DFT results

At the DFT (PBEsol) level, Ta4WMoRu2 (Amm2) shows a softest optical mode frequency at q = 0 (negative if unstable) of 106.0 cm⁻¹, an electron-phonon mass enhancement parameter λ of 0.199 and an electron mean free path at 300 K of 17.63 nm.

At the DFT (PBEsol) level, Co2 La1 Si2 Zr1 (P-3m1, no. 164) (-1% biaxial strain in the (0001) plane) shows a softest optical mode frequency at q = 0 (negative if unstable) of 81.07 cm⁻¹.

At the MACE-MPA-0 (machine-learned potential) level, Cu1 Eu2 P2 Pd1 (P-6m2, no. 187) (on the lattice of Ca2PdCuP2) shows a softest optical mode frequency at q = 0 (negative if unstable) of 80.00 cm⁻¹.

According to DFT (PBEsol), Ag3 Cl6 Cu1 Na2 (C2, no. 5) (-2.4% biaxial strain in the (100) plane) has a softest optical mode frequency at q = 0 (negative if unstable) of 19.18 cm⁻¹.

At the MACE-MPA-0+D3(BJ) (machine-learned potential) level, Ba3TiSe5 (I4/mcm) shows a softest optical mode frequency at q = 0 (negative if unstable) of 32.95 cm⁻¹.

According to PET-OMat-S (machine-learned potential), Ag2 Se3 Si1 (C2/c, no. 15) has a softest optical mode frequency at q = 0 (negative if unstable) of -36.44 cm⁻¹.

According to DFT (PBEsol), As4 Ga1 In4 Sb1 (I-4m2, no. 119) has a softest optical mode frequency at q = 0 (negative if unstable) of 33.57 cm⁻¹.

According to PET-OMat-S (machine-learned potential), Bi1 Hf2 N1 (P63/mmc, no. 194) (remark: doubtful: it relaxed to a cell whose proportions differ from the given one's by over 8%) has a softest optical mode frequency at q = 0 (negative if unstable) of 30.37 cm⁻¹.